DFT results

HZO [P-1, triclinic], Ca replacing Hf, chemically ordered alloy by HSE (remark: this charge state isn't settled) -> distance between Ca and its nearest neighbor O in the -2 charge state 2.20 Å, off-center displacement of Ca (charge state -2) 0.05 Å